Zr4NbCN4 [R3m], +3.6% biaxial strain in the (0001) plane; r2SCAN+rVV10 (remark: doubtful: the k-mesh, or the interpolation on it, may be too coarse); DOS within ~0.2 eV of E_F: 0.340 states/eV per atom
SrAg3 [No. 194]; optB88-vdW (remark: doubtful); DOS within ~0.2 eV of E_F: 0.313 states/eV per atom
La3Zr3Pd8 [No. 146]; PET-OMAD-S (machine-learned potential) (remark: without LO-TO splitting); maximum zone-center phonon frequency (no LO-TO splitting): 178 1/cm
triuranium octaoxide [No. 65], under biaxial strain of +2.25% in the (010) plane; HISS; total magnetic moment per atom: 0.18 μB/atom